Relaxed structures from a DFT study of a Si vacancy near the interface of SiO2 on Si0.75Ge0.25(001) strained to Si

They can include metastable forms and reference structures, such as a clean host or a free molecule. Learned potentials proposed many of the starting structures, and made any amorphous part.

A periodic cell (Ge20H6O69Si112, charge -1, net moment 1 μB), relaxed in r2SCAN:
207
Lattice="10.8886 0 0 0 10.8886 0 0.5327 0.1803 30.2467" pbc="T T T"
O 2.839 8.219 0.145
O 8.342 2.736 0.237
Si 1.685 7.127 0.599
Si 3.958 9.34 0.629
Si 1.312 1.275 0.696
Si 4.419 4.11 0.651
Si 7.476 7.392 0.746
Si 9.174 9.106 0.739
Si 7.275 1.587 0.76
Si 9.458 3.793 0.849
Si 2.825 5.423 1.83
Si 5.603 8.216 1.925
Si 2.855 0.059 1.969
Si 8.335 5.541 1.961
Si 0.122 8.218 1.966
Si 5.706 2.776 2.056
Si 8.317 10.863 2.07
Si 0.064 2.602 2.159
Si 4.218 6.788 3.234
Si 4.238 1.417 3.32
Si 1.511 4.08 3.292
Si 1.49 9.575 3.334
Si 7.014 4.17 3.388
Si 9.719 6.822 3.361
Si 6.873 9.571 3.38
Si 9.626 1.287 3.503
Si 2.889 8.185 4.631
Si 2.89 2.781 4.681
Ge 0.155 5.42 4.735
Ge 5.542 5.465 4.721
Si 8.318 8.213 4.679
Ge 5.531 0.034 4.769
Si 8.326 2.771 4.758
Ge 0.138 10.838 4.822
Ge 1.531 1.422 6.112
Si 4.194 4.099 6.129
Ge 1.547 6.849 6.1
Ge 6.958 6.869 6.096
Si 4.175 9.512 6.112
Ge 6.943 1.43 6.152
Si 9.673 4.078 6.151
Si 9.623 9.499 6.168
Si 0.141 2.747 7.519
Si 5.552 2.778 7.514
Si 2.874 5.466 7.513
Si 8.309 5.465 7.467
Si 5.57 8.208 7.493
Si 11.016 8.171 7.499
Si 2.853 10.893 7.478
Si 8.303 10.908 7.518
Si 4.182 1.392 8.82
Si 6.947 4.133 8.836
Si 9.648 6.817 8.837
Si 1.499 9.537 8.838
Si 9.652 1.398 8.873
Si 1.508 4.095 8.863
Si 4.226 6.848 8.864
Si 6.937 9.548 8.865
Si 2.881 2.753 10.218
Si 8.307 2.81 10.202
Ge 10.989 5.439 10.228
Si 2.887 8.23 10.216
Si 8.312 8.177 10.204
Ge 5.515 10.912 10.207
Ge 11.004 10.87 10.238
Ge 5.572 5.458 10.261
Ge 1.528 1.384 11.619
Ge 6.876 1.484 11.55
Si 4.206 4.072 11.648
Ge 1.541 6.824 11.581
Si 9.641 9.484 11.62
Si 9.614 4.125 11.66
Ge 6.957 6.866 11.673
Si 4.192 9.568 11.662
Si 8.212 10.919 12.805
Si 11.015 2.757 12.94
Si 2.904 5.468 12.991
Si 11.049 8.132 12.984
Si 5.55 8.234 13.031
Si 5.552 2.78 13.079
Si 8.262 5.455 13.093
Si 2.863 10.919 13.071
Si 9.573 1.35 14.119
Si 1.521 4.077 14.286
Si 6.928 9.672 14.299
Si 4.262 6.807 14.377
Si 9.687 6.815 14.397
Si 1.52 9.484 14.374
Si 4.187 1.417 14.469
Si 6.835 4.175 14.49
Si 10.56 10.521 15.357
Ge 8.8 8.767 15.476
Si 8.291 2.661 15.574
Ge 11.028 5.362 15.727
Si 2.881 2.873 15.801
Si 2.904 8.142 15.772
Ge 5.788 5.824 15.942
Ge 5.561 10.91 15.865
O 10.892 0.267 16.834
O 1.986 1.979 16.884
Si 9.956 3.577 16.9
Si 4.012 4.597 16.995
Si 1.656 6.601 17.049
Si 7.177 1.288 17.105
Si 4.512 9.191 17.193
Si 0.459 1.73 17.388
O 2.79 5.556 17.609
Si 8.309 9.369 17.74
O 8.116 0.108 17.779
H 9.443 4.013 18.221
H 3.725 9.945 18.225
O 6.73 2.288 18.319
O 4.663 3.916 18.338
O 0.766 7.266 18.26
O 9.633 9.052 18.657
Si 6.045 8.194 18.855
O 0.366 1.537 18.982
Si 6.078 3.594 19.025
O 7.093 4.866 19.018
O 9.205 6.52 19.028
Si 10.358 7.665 19.131
Si 7.631 6.342 19.479
O 6.253 9.63 19.721
O 4.903 7.425 19.849
Si 10.857 1.175 20.48
O 5.737 3.211 20.554
O 10.904 7.963 20.634
O 9.248 1.054 20.78
O 4.784 0.755 20.905
O 0.601 10.612 20.875
O 7.737 6.342 21.122
Si 5.686 10.315 21.074
O 3.198 2.774 21.286
Si 4.728 2.295 21.416
O 0.559 2.384 21.353
Si 4.55 7.617 21.414
Si 10.857 9.289 21.565
O 3.028 7.117 21.679
O 1.58 4.79 21.778
O 4.786 9.181 21.824
O 9.296 9.58 21.916
O 6.989 10.816 21.896
Si 8.577 0.143 21.954
Si 1.795 3.174 21.998
O 5.504 6.723 22.373
Si 6.992 6.128 22.535
Si 2.353 5.958 22.584
O 5.266 2.466 22.943
O 6.975 4.557 22.946
O 0.775 9.03 22.935
O 8.889 0.863 23.365
O 3.538 5.18 23.373
O 1.748 2.715 23.542
O 1.405 6.62 23.713
O 7.702 6.969 23.725
Si 6.219 3.428 23.831
H 2.179 3.241 24.221
Si 0.706 8.001 24.17
O 7.256 2.496 24.646
O 10.076 7.678 24.553
Si 8.163 1.165 24.765
O 5.335 4.214 24.943
Si 3.981 5.08 24.91
Si 8.63 7.195 25.019
O 7.26 10.765 25.194
O 1.426 8.645 25.45
O 2.764 4.261 25.609
O 4.172 6.542 25.554
O 9.351 1.443 25.824
O 8.746 5.773 25.803
O 8.041 8.347 26.009
O 5.509 8.815 25.971
H 2.894 10.601 26.094
Si 6.952 9.534 26.202
O 0.778 2.729 26.447
Si 2.191 9.432 26.632
Si 4.602 7.649 26.654
Si 10.19 2.243 26.934
Si 2.061 3.594 26.896
O 9.376 3.6 27.307
Si 8.996 5.177 27.283
O 3.281 8.375 27.251
O 3.151 2.628 27.589
O 5.319 4.177 27.677
O 1.125 9.943 27.745
O 6.964 10.179 27.694
O 5.44 6.851 27.799
O 1.68 4.805 27.883
O 10.214 6.041 27.946
O 5.412 1.467 27.953
O 7.635 5.366 28.125
O 10.412 1.192 28.152
Si 4.605 2.833 28.257
Si 6.05 5.462 28.369
Si 6.179 0.256 28.725
Si 0.61 5.566 28.817
Si 11.083 10.745 28.798
O 9.964 9.734 29.402
O 1.392 6.795 29.511
O 5.107 10.239 29.533
H 7.728 7.352 29.556
O 7.241 0.969 29.7
O 4.452 3.115 29.847
H 2.345 2.409 29.948
O 10.949 4.498 29.885
O 5.779 5.38 29.969
O 1.047 0.293 30.096

A periodic cell (Ge20H6O69Si112, charge -2), relaxed in r2SCAN:
207
Lattice="10.8886 0 0 0 10.8886 0 0.5327 0.1803 30.2467" pbc="T T T"
O 2.834 8.208 0.133
O 8.334 2.723 0.247
Si 4.444 4.127 0.646
Si 1.677 7.121 0.608
Si 3.957 9.33 0.619
Si 1.313 1.294 0.696
Si 7.264 1.577 0.779
Si 7.49 7.395 0.761
Si 9.184 9.125 0.753
Si 9.448 3.785 0.857
Si 2.834 5.418 1.839
Si 5.603 8.211 1.933
Si 2.846 0.047 1.965
Si 8.341 5.538 1.981
Si 0.127 8.219 1.984
Si 5.707 2.783 2.072
Si 8.311 10.859 2.102
Si 0.052 2.589 2.176
Si 4.234 1.409 3.327
Si 1.519 4.063 3.306
Si 4.225 6.781 3.257
Si 7.022 4.164 3.415
Si 9.727 6.816 3.385
Si 1.499 9.566 3.357
Si 6.872 9.554 3.41
Si 9.626 1.278 3.539
Si 2.893 2.761 4.711
Si 2.894 8.174 4.661
Si 8.319 8.194 4.718
Si 8.327 2.763 4.795
Ge 0.165 5.407 4.758
Ge 5.549 5.456 4.757
Ge 5.528 10.914 4.792
Ge 0.146 10.822 4.856
Ge 1.558 6.83 6.136
Si 4.178 9.501 6.147
Ge 1.542 1.401 6.159
Ge 6.945 1.413 6.187
Si 4.205 4.076 6.164
Si 9.684 4.063 6.186
Ge 6.97 6.847 6.153
Si 9.633 9.475 6.208
Si 8.327 5.433 7.53
Si 0.133 8.138 7.55
Si 5.574 8.202 7.535
Si 2.86 10.869 7.538
Si 0.146 2.731 7.564
Si 5.557 2.754 7.567
Si 2.887 5.442 7.552
Si 8.315 10.895 7.555
Si 4.191 1.372 8.89
Si 9.664 1.376 8.927
Si 1.518 4.074 8.91
Si 6.972 4.084 8.903
Si 4.232 6.83 8.905
Si 9.668 6.777 8.914
Si 1.499 9.505 8.897
Si 6.943 9.547 8.905
Si 8.323 8.18 10.237
Si 2.862 2.721 10.283
Si 8.327 2.757 10.303
Ge 5.603 5.446 10.292
Ge 11.021 5.391 10.321
Si 2.887 8.191 10.278
Ge 11 10.841 10.302
Ge 5.536 10.902 10.287
Ge 1.536 1.325 11.707
Ge 6.938 1.401 11.694
Si 4.222 4.065 11.658
Ge 1.527 6.827 11.694
Ge 6.988 6.863 11.703
Si 4.194 9.54 11.706
Si 9.63 9.46 11.693
Si 9.665 4.048 11.77
Si 2.937 5.44 13.039
Si 8.202 10.776 13.014
Si 11 2.608 13.109
Si 5.559 2.79 13.096
Si 8.386 5.533 13.113
Si 11.055 8.198 13.088
Si 5.606 8.259 13.063
Si 2.823 10.803 13.149
Si 1.578 4.007 14.308
Si 9.495 1.238 14.375
Si 4.245 1.332 14.428
Si 6.913 4.268 14.395
Si 4.222 6.929 14.388
Si 9.742 6.875 14.547
Si 7.065 9.372 14.545
Si 1.252 9.664 14.528
Si 8.205 2.771 15.574
Ge 11.119 5.316 15.739
Si 2.701 8.186 15.69
Si 2.978 2.785 15.759
Ge 5.752 5.792 15.839
Ge 5.6 10.835 15.827
Si 8.928 8.37 16.236
Si 9.718 10.639 16.23
Si 10.001 3.526 16.838
O 2.082 2.011 16.924
Si 7.22 1.242 17.031
Si 4.189 4.444 16.962
O 11.031 0.215 17.122
Si 1.829 6.456 17.073
Si 3.98 9.557 17.073
O 8.489 0.249 17.307
Si 0.558 1.755 17.43
O 3.025 5.44 17.544
Ge 7.083 7.245 17.463
O 9.932 8.194 17.663
H 3.1 10.496 17.827
H 9.579 3.927 18.192
O 4.941 3.802 18.259
O 6.772 1.914 18.466
O 1.162 6.881 18.504
Si 5.401 8.535 18.586
Si 10.561 7.371 18.888
O 0.502 1.86 19.051
Si 6.235 3.309 19.074
O 7.426 4.403 19.152
O 9.594 6.103 19.244
Si 7.97 5.932 19.352
O 5.947 9.832 19.485
O 4.787 7.501 19.743
O 10.783 8.235 20.248
Si 10.849 1.363 20.461
O 5.704 3.069 20.577
O 9.226 1.222 20.678
O 0.562 10.774 20.796
O 4.544 0.741 21.03
O 7.727 6.279 20.954
Si 5.579 10.391 20.956
O 3.122 2.887 21.302
Si 4.558 7.63 21.336
Si 10.774 9.404 21.332
Si 4.61 2.3 21.464
O 0.465 2.492 21.483
O 6.934 10.955 21.631
O 3.036 7.176 21.681
O 9.223 9.699 21.723
Si 8.515 0.263 21.785
O 1.519 4.893 21.825
O 4.881 9.166 21.777
Si 1.734 3.28 22.05
O 5.519 6.672 22.216
Si 7.013 6.091 22.381
Si 2.341 6.045 22.6
O 0.671 9.007 22.691
O 6.966 4.53 22.846
O 5.153 2.517 22.988
O 8.775 0.9 23.251
O 3.508 5.236 23.383
O 1.737 2.814 23.595
O 7.733 6.935 23.579
O 1.411 6.74 23.726
Si 6.189 3.468 23.792
Si 0.654 8.132 24.036
H 2.238 3.308 24.248
O 10.038 7.804 24.481
O 7.214 2.526 24.612
Si 8.132 1.199 24.688
O 5.373 4.32 24.91
Si 3.988 5.134 24.906
Si 8.607 7.228 24.903
O 1.383 8.904 25.25
O 7.242 10.801 25.162
O 4.163 6.607 25.521
O 2.811 4.286 25.641
O 9.362 1.494 25.702
O 8.791 5.831 25.721
O 7.943 8.345 25.892
O 5.439 8.897 26.006
H 2.888 10.712 26.138
Si 6.915 9.57 26.167
O 0.769 2.763 26.443
Si 2.123 9.53 26.544
Si 4.53 7.708 26.644
Si 10.157 2.279 26.863
Si 2.059 3.616 26.904
O 9.328 3.636 27.22
Si 8.973 5.223 27.209
O 3.155 8.404 27.152
O 3.131 2.639 27.614
O 5.284 4.198 27.655
O 1.02 9.976 27.65
O 6.981 10.207 27.665
O 5.334 6.888 27.806
O 1.661 4.829 27.879
O 10.186 6.046 27.933
O 5.409 1.475 27.952
O 7.582 5.445 27.998
O 10.322 1.215 28.081
Si 4.6 2.844 28.256
Si 6.007 5.5 28.33
Si 6.179 0.257 28.718
Si 11.041 10.799 28.746
Si 0.577 5.57 28.818
O 9.965 9.789 29.422
O 1.355 6.79 29.532
O 5.112 10.216 29.51
H 7.752 7.339 29.569
O 7.227 0.96 29.714
O 4.488 3.123 29.845
O 10.914 4.484 29.866
O 5.798 5.388 29.938
O 1.083 0.389 29.97
H 2.394 2.494 30.045

A periodic cell (Ge20H6O69Si112, charge -2), relaxed in r2SCAN:
207
Lattice="10.8886 0 0 0 10.8886 0 0.5327 0.1803 30.2467" pbc="T T T"
O 2.838 8.194 0.144
O 8.345 2.711 0.245
Si 1.678 7.104 0.604
Si 3.954 9.318 0.637
Si 1.305 1.28 0.711
Si 4.427 4.12 0.656
Si 7.268 1.57 0.771
Si 9.461 3.776 0.848
Si 7.483 7.381 0.766
Si 9.171 9.107 0.758
Si 2.834 5.416 1.853
Si 5.607 8.205 1.944
Si 2.848 0.039 1.973
Si 8.351 5.526 1.975
Si 0.127 8.208 1.974
Si 5.711 2.776 2.065
Si 8.314 10.854 2.099
Si 0.067 2.6 2.181
Si 4.242 1.403 3.327
Si 1.527 4.065 3.321
Si 4.234 6.775 3.263
Si 7.031 4.154 3.408
Si 9.735 6.806 3.38
Si 1.502 9.555 3.353
Si 6.881 9.552 3.414
Si 9.637 1.276 3.529
Si 2.909 2.76 4.712
Si 2.906 8.172 4.66
Si 8.338 8.19 4.711
Si 8.342 2.759 4.79
Ge 0.175 5.411 4.765
Ge 5.568 5.452 4.754
Ge 0.158 10.824 4.848
Ge 5.54 10.916 4.793
Ge 1.579 6.829 6.136
Ge 6.992 6.844 6.146
Si 4.194 9.497 6.144
Ge 1.559 1.398 6.157
Ge 6.965 1.41 6.185
Si 4.227 4.073 6.161
Si 9.698 4.061 6.186
Si 9.658 9.47 6.198
Si 2.913 5.443 7.548
Si 8.35 5.439 7.53
Si 0.167 8.148 7.546
Si 5.596 8.199 7.527
Si 2.882 10.869 7.533
Si 8.337 10.882 7.542
Si 0.165 2.731 7.561
Si 5.587 2.761 7.563
Si 4.224 1.369 8.873
Si 9.677 1.369 8.908
Si 1.544 4.078 8.902
Si 6.992 4.098 8.905
Si 4.263 6.83 8.902
Si 9.701 6.794 8.902
Si 1.533 9.51 8.906
Si 6.974 9.532 8.9
Si 8.348 8.165 10.246
Si 2.908 2.726 10.259
Si 8.35 2.756 10.28
Ge 11.055 5.413 10.306
Ge 5.634 5.469 10.307
Si 2.941 8.201 10.279
Ge 11.01 10.84 10.29
Ge 5.587 10.912 10.268
Ge 1.558 1.338 11.656
Ge 6.958 1.42 11.694
Si 4.258 4.062 11.652
Si 9.678 4.067 11.718
Ge 1.577 6.839 11.682
Ge 7.053 6.835 11.747
Si 4.305 9.519 11.703
Si 9.639 9.473 11.691
Si 11.063 2.696 13.024
Si 2.984 5.441 13.029
Si 8.226 10.817 13.019
Si 5.591 2.808 13.117
Si 10.954 8.074 13.06
Si 5.751 8.294 13.129
Si 2.922 10.855 13.05
Si 8.445 5.482 13.162
Si 9.596 1.318 14.254
Si 1.556 4.089 14.32
Si 4.423 6.814 14.343
Si 1.617 9.316 14.293
Si 4.193 1.421 14.424
Si 6.999 4.159 14.501
Si 9.537 6.992 14.612
Si 7.109 9.533 14.665
O 0.906 10.091 15.544
Si 8.284 2.61 15.704
Ge 11.016 5.406 15.677
Si 2.935 7.992 15.655
Si 2.889 2.828 15.784
Ge 5.472 10.918 15.829
Ge 5.832 5.736 15.932
Si 10.395 10.834 15.954
O 1.956 1.953 16.849
Si 9.986 3.648 16.907
Si 8.683 9.377 16.916
Si 1.743 6.484 17.021
Si 4.104 4.49 17.053
Si 3.919 9.558 17.057
Si 7.117 1.116 17.156
Si 0.368 1.718 17.242
Ge 7.066 7.417 17.516
O 2.896 5.462 17.622
H 2.875 10.408 17.697
O 7.977 10.71 17.689
O 9.717 8.777 18.137
H 9.576 4.038 18.271
O 1 7.192 18.295
O 4.854 3.862 18.363
O 6.743 2.016 18.48
Si 5.3 8.576 18.636
O 11.159 1.318 18.821
Si 10.49 7.635 18.975
Si 6.212 3.405 19.105
O 7.379 4.531 19.13
O 9.544 6.322 19.204
Si 7.923 6.069 19.364
O 5.818 9.888 19.525
O 4.663 7.568 19.8
Si 10.823 1.294 20.37
O 10.931 8.233 20.431
O 5.756 3.121 20.628
O 9.225 1.214 20.726
O 0.539 2.636 21.017
O 7.734 6.32 20.997
Si 5.546 10.429 21.013
O 0.597 10.828 20.988
O 4.541 0.802 21.1
O 3.164 2.987 21.28
Si 4.516 7.688 21.401
Si 4.63 2.368 21.492
Si 10.825 9.435 21.485
O 6.939 10.943 21.647
O 1.521 4.986 21.701
Si 8.515 0.257 21.83
O 2.997 7.276 21.789
O 9.248 9.702 21.797
Si 1.695 3.362 21.852
O 4.873 9.209 21.861
O 5.49 6.689 22.224
Si 6.991 6.124 22.407
Si 2.295 6.077 22.602
O 6.962 4.564 22.885
O 0.687 9.068 22.866
O 5.135 2.57 23.028
O 8.74 0.923 23.29
O 1.481 2.854 23.374
O 3.451 5.238 23.372
O 7.687 6.971 23.616
O 1.326 6.689 23.742
Si 6.176 3.511 23.832
H 1.993 3.255 24.083
Si 0.629 8.091 24.135
O 10.001 7.787 24.54
Si 8.079 1.204 24.721
O 7.183 2.55 24.657
O 5.343 4.376 24.927
Si 3.919 5.122 24.899
Si 8.563 7.229 24.944
O 7.175 10.803 25.164
O 1.367 8.771 25.391
O 2.759 4.205 25.576
O 4.038 6.584 25.564
O 9.301 1.462 25.755
O 8.732 5.822 25.751
O 7.915 8.354 25.928
O 5.405 8.858 25.981
H 2.863 10.662 26.13
Si 6.864 9.564 26.167
O 0.745 2.706 26.419
Si 2.126 9.493 26.618
Si 4.505 7.68 26.658
Si 10.134 2.254 26.882
Si 2.027 3.58 26.87
O 9.336 3.629 27.232
Si 8.958 5.21 27.231
O 3.182 8.409 27.249
O 3.102 2.632 27.613
O 5.267 4.179 27.664
O 1.045 9.985 27.722
O 6.927 10.199 27.664
O 1.623 4.816 27.818
O 5.354 6.861 27.784
O 10.168 6.046 27.945
O 5.372 1.468 27.971
O 7.578 5.399 28.044
O 10.318 1.209 28.113
Si 4.565 2.837 28.268
Si 5.998 5.475 28.338
Si 6.156 0.255 28.729
Si 0.575 5.554 28.8
Si 11.019 10.789 28.788
O 9.931 9.765 29.421
O 1.379 6.757 29.518
O 5.102 10.215 29.536
H 7.739 7.331 29.574
O 7.225 0.96 29.703
O 4.445 3.126 29.856
O 10.928 4.462 29.851
O 5.769 5.384 29.944
H 2.368 2.432 30.001
O 1.009 0.363 30.056

A periodic cell (Ge20H6O69Si112, charge -2), relaxed in r2SCAN:
207
Lattice="10.8886 0 0 0 10.8886 0 0.5327 0.1803 30.2467" pbc="T T T"
O 2.824 8.219 0.129
O 8.326 2.735 0.242
Si 1.667 7.132 0.604
Si 3.946 9.341 0.616
Si 1.306 1.299 0.688
Si 4.431 4.136 0.65
Si 9.177 9.131 0.75
Si 7.258 1.589 0.774
Si 7.482 7.405 0.756
Si 9.443 3.795 0.85
Si 2.824 5.431 1.836
Si 5.596 8.224 1.924
Si 2.841 0.06 1.962
Si 8.337 5.548 1.973
Si 0.12 8.231 1.982
Si 5.703 2.794 2.07
Si 8.308 10.871 2.094
Si 0.05 2.602 2.164
Si 4.221 6.795 3.248
Si 4.231 1.419 3.323
Si 1.513 4.074 3.299
Si 7.021 4.176 3.408
Si 9.722 6.825 3.379
Si 1.495 9.581 3.351
Si 6.867 9.565 3.398
Si 9.625 1.292 3.527
Si 2.891 2.776 4.701
Ge 5.55 5.472 4.744
Si 2.894 8.19 4.651
Si 8.313 8.206 4.704
Ge 5.529 0.038 4.784
Si 8.329 2.776 4.785
Ge 0.163 5.419 4.75
Ge 0.145 10.844 4.847
Si 4.207 4.093 6.146
Ge 1.557 6.846 6.121
Ge 6.968 6.86 6.145
Si 4.18 9.514 6.14
Ge 1.544 1.418 6.154
Ge 6.946 1.427 6.176
Si 9.687 4.075 6.179
Si 9.624 9.497 6.184
Si 5.562 2.774 7.545
Si 8.329 5.446 7.519
Si 2.893 5.46 7.534
Si 5.572 8.214 7.531
Si 11.017 8.167 7.516
Si 2.87 10.888 7.528
Si 8.31 10.905 7.544
Si 0.148 2.744 7.56
Si 4.212 1.392 8.875
Si 9.662 1.383 8.914
Si 1.534 4.091 8.891
Si 6.976 4.093 8.889
Si 4.236 6.836 8.901
Si 9.669 6.816 8.88
Si 1.497 9.52 8.867
Si 6.944 9.555 8.902
Si 2.876 8.211 10.248
Si 8.319 8.181 10.237
Si 2.895 2.75 10.264
Si 8.322 2.758 10.289
Ge 11.033 5.441 10.266
Ge 5.617 5.457 10.286
Ge 11.009 10.849 10.282
Ge 5.557 10.93 10.28
Ge 1.536 1.368 11.658
Ge 6.952 1.407 11.724
Si 4.254 4.076 11.667
Si 9.662 4.119 11.681
Ge 1.545 6.83 11.676
Ge 6.978 6.873 11.718
Si 9.626 9.483 11.675
Si 4.184 9.561 11.66
Si 11.029 2.739 12.987
Si 2.968 5.462 13.034
Si 5.591 8.305 13.033
Si 8.236 10.785 13.045
Si 5.572 2.794 13.134
Si 8.361 5.485 13.108
Si 10.989 8.127 13.051
Si 2.889 10.902 13.097
Si 9.595 1.376 14.238
Si 1.627 4.015 14.288
Si 4.287 6.922 14.376
Si 1.47 9.485 14.363
Si 4.297 1.321 14.497
Si 7.015 4.15 14.472
Si 9.726 6.782 14.549
Si 7.048 9.354 14.527
Si 10.706 10.671 15.512
Si 8.223 2.56 15.73
Ge 11.162 5.293 15.729
Si 3.045 2.843 15.775
Ge 5.844 5.782 15.811
Si 2.816 8.152 15.762
O 9.46 9.702 15.875
Ge 5.765 10.907 15.888
Si 8.888 8.205 16.271
Si 10.009 3.539 16.847
O 0.447 0.363 16.894
Si 4.263 4.492 16.942
O 2.184 2.272 17.079
Si 1.845 6.435 17.089
Si 4.073 9.629 17.057
Si 7.489 0.972 17.392
Si 0.645 1.875 17.442
O 3.081 5.465 17.533
Ge 7.055 7.215 17.526
O 9.95 8.059 17.609
H 3.148 10.547 17.782
O 4.992 3.853 18.242
H 9.636 3.985 18.204
O 1.17 6.825 18.526
O 6.729 1.904 18.582
Si 5.391 8.552 18.622
Si 10.566 7.327 18.891
O 0.456 1.742 19.042
Si 6.227 3.318 19.119
O 7.448 4.384 19.226
O 9.597 6.088 19.32
Si 7.972 5.915 19.41
O 5.956 9.821 19.542
O 4.746 7.524 19.766
O 10.779 8.281 20.19
Si 10.806 1.345 20.48
O 5.613 3.159 20.607
O 9.187 1.191 20.697
O 0.541 10.784 20.885
O 4.543 0.767 21.028
O 7.711 6.3 20.997
Si 5.558 10.401 20.995
O 3.059 2.859 21.349
Si 10.75 9.387 21.339
O 0.4 2.537 21.44
Si 4.523 7.65 21.361
Si 4.568 2.321 21.483
O 3.006 7.185 21.711
O 9.193 9.663 21.73
O 6.907 10.942 21.702
Si 8.494 0.232 21.814
O 1.493 4.911 21.824
O 4.828 9.188 21.807
Si 1.666 3.294 22.054
O 5.491 6.697 22.238
Si 6.98 6.104 22.411
Si 2.326 6.04 22.619
O 0.64 8.935 22.681
O 6.932 4.541 22.866
O 5.123 2.514 23.007
O 8.792 0.866 23.276
O 3.498 5.215 23.381
O 1.61 2.846 23.604
O 7.694 6.945 23.614
Si 6.168 3.461 23.802
O 1.413 6.715 23.774
Si 0.636 8.104 24.052
H 2.138 3.316 24.254
O 10.023 7.773 24.505
O 7.209 2.517 24.598
Si 8.125 1.191 24.697
O 5.355 4.302 24.931
Si 3.972 5.12 24.908
Si 8.585 7.222 24.928
O 1.357 8.914 25.246
O 7.227 10.799 25.172
O 4.151 6.595 25.52
O 2.788 4.277 25.637
O 9.342 1.494 25.723
O 8.757 5.819 25.737
O 7.938 8.347 25.919
O 5.428 8.892 26.002
H 2.883 10.707 26.127
Si 6.901 9.568 26.175
O 0.752 2.766 26.459
Si 2.111 9.531 26.536
Si 4.516 7.703 26.637
Si 10.14 2.281 26.879
Si 2.044 3.62 26.91
O 3.139 8.399 27.139
O 9.311 3.635 27.242
Si 8.955 5.221 27.225
O 3.117 2.646 27.622
O 5.269 4.208 27.663
O 1.019 9.985 27.651
O 6.962 10.209 27.672
O 5.323 6.894 27.805
O 1.654 4.844 27.877
O 10.172 6.051 27.934
O 5.398 1.488 27.951
O 7.57 5.446 28.023
O 10.313 1.217 28.096
Si 4.587 2.853 28.261
Si 5.992 5.509 28.337
Si 6.165 0.268 28.718
Si 11.035 10.797 28.748
Si 0.568 5.581 28.815
O 9.958 9.783 29.416
O 1.343 6.803 29.529
O 5.093 10.233 29.51
H 7.747 7.351 29.564
O 7.216 0.97 29.713
O 4.476 3.129 29.851
O 10.911 4.491 29.862
O 5.778 5.403 29.945
O 1.07 0.38 29.982
H 2.378 2.489 30.021
